Calculated properties

Task: estimate the DFT-HSE06 result for Hf2CuSi4 [#63] (at the r2SCAN equilibrium geometry, lattice constants ordered c < a < b).
Answer: ballistic conductance per unit area across the (001) plane 0.361 ×10¹⁵ S/m², ballistic conductance per unit area across the (100) plane 0.418 ×10¹⁵ S/m², ballistic conductance per unit area across the (010) plane 0.174 ×10¹⁵ S/m², ballistic conductance per unit area across the (110) plane 0.417 ×10¹⁵ S/m², ballistic conductance per unit area across the (101) plane 0.349 ×10¹⁵ S/m² and ballistic conductance per unit area across the (011) plane 0.361 ×10¹⁵ S/m²

Q: What does LAK give for TiP2 (titanium diphosphide) [#62] (crystal structure from r2SCAN, cell edges b, a, c in order of increasing length)?
A: The ballistic conductance per unit area across the (111) plane is 0.200 ×10¹⁵ S/m².

Q: What does LAK give for Hf3Te2 [#139] (crystal structure from r2SCAN) (remark: without dispersion, so weakly bound layers or chains may lie too far apart)?
A: The ballistic conductance per unit area across the (001) plane is 0.0681 ×10¹⁵ S/m², the ballistic conductance per unit area across the (100) plane is 0.333 ×10¹⁵ S/m², the ballistic conductance per unit area across the (110) plane is 0.324 ×10¹⁵ S/m², the ballistic conductance per unit area across the (101) plane is 0.327 ×10¹⁵ S/m² and the ballistic conductance per unit area across the (111) plane is 0.321 ×10¹⁵ S/m².

Task: estimate the LAK result for pyrite-type NiAs2 [Pa-3] (r2SCAN structure).
Answer: ballistic conductance per unit area across the (001) plane 0.152 ×10¹⁵ S/m², ballistic conductance per unit area across the (110) plane 0.149 ×10¹⁵ S/m² and ballistic conductance per unit area across the (111) plane 0.148 ×10¹⁵ S/m²